ordered CdSe0.5Te0.5 (space group P3m1), neutral selenium-on-tellurium antisite defect (SeTe), relative to the pure elements, supercell of 36 atoms by PET-OMat-S (machine-learned potential) -> formation energy E_f -0.4 eV
Ba2ZrSnO6 (space group P4/mmm), neutral Zr interstitial, 30-atom cell, from the pure elements by RPBE (remark: doubtful: it includes the strain energy of another functional's geometry) -> formation energy E_f 5.6 eV
Zr2TaC3 (space group P-3m1), neutral C vacancy (next to 3 Ta and 3 Zr), 24-atom cell, from the pure elements by DFT (PBEsol) -> formation energy E_f 1.1 eV
ordered In0.75Ga0.25As (space group P1), neutral indium vacancy (VIn) (site 3 of 3), relative to the pure elements, supercell of 32 atoms by r2SCAN meta-GGA (remark: doubtful: it includes the strain energy of another functional's geometry) -> formation energy E_f 3.7 eV